Formula & Symmetry & System & Functional & Remark & Classical barrier to electron trapping by the defect in charge state 0, from configuration-coordinate curves [eV] & E$_b$ (Marcus), electron capture, q = 0 [eV] \\
\hline
alpha-quartz SiO2 & P3221 & Hf on Si's site next to a vacancy of O, net spin 0 μB at charge 0 and 1 μB at charge -1 & HSE06 & the same atoms are lower as another defect; such barriers missed their lab check, and real ones can be far lower & 0.02 & 0.02 \\